First-principles data

Crystal  Symmetry  Method  Elastic stiffness c44 [GPa]  νH  Speed of sound (longitudinal, polycrystalline) [km s⁻¹]  S-wave velocity of the polycrystalline material [km s⁻¹]  Elastic-constant Debye temperature TD [K]
Mg4 S7 Se1 Zn4  P3m1  PET-OMat-S (machine-learned potential)  18.36  0.328  5.362  2.713  322.8